First-principles data

We ran PBEsol on Pt7Si4 (Imm2) and found that its longest distance from Si to its first shell of neighbours is 3.110 Å.

We ran PBEsol on Co₂NiSi₆ (Immm) (uniaxial strain ε = +1% along [001]) and found that its lattice constant a is 3.761 Å, its lattice constant b is 5.302 Å, its lattice constant c is 11.41 Å, its density is 5.037 g/cm³, its mean distance to the nearest neighbour is 2.301 Å and its shortest distance from Ni to its first shell of neighbours is 2.314 Å.

When Cd₃HgSe₂Te₂ (Pmm2) is calculated with MACE-MPA-0 (machine-learned potential), the volume is 33.6 Å³ per atom.

We ran r2SCAN on PtGa₂ (P4/mmm) and found that its density of states within about 0.2 eV of the Fermi level is 0.365 states/eV per atom and its mean Fermi velocity is 8.306 10⁵ m/s.

When CsRbCu₂Hf₂N₄ (I-42m) is calculated with PBE, the calculated band gap is 0.26 eV.

We ran SevenNet-l3i5 (machine-learned potential) on BaBiO₂Br (I4mm) and found that its volume is 24.0 Å³ per atom.

We ran SCAN on SnSi₂O₆ (C2) (+2.4% biaxial strain parallel to (100)) and found that its mean electron mass is 0.58 electron masses.

We ran PBE on Sr2RuZrO6 (I4/m) and found that its density of states within about 0.2 eV of the Fermi level is 0.272 states/eV per atom, its spin polarisation near the Fermi level is -98.78 % and its largest spin moment on one atom is 1.409 μB.

When Mg₂GeSnN₄ (Pc) (-1% biaxial strain parallel to (001)) is calculated with PBEsol, the hole mass (harmonic mean over directions) is 0.502 m_e.

We ran vdW-DF-C09 on ZrTi₃O₈ (Cm) and found that its mean electron mass is 0.64 electron masses.

We ran r2SCAN on Au₃PS₃ (R3c) and found that its mean electron mass is 0.44 electron masses.

We ran PET-OMAD-S (machine-learned potential) on GeBi₂Se₂Te₂ (I-4m2) and found that its volume is 28.8 Å³ per atom.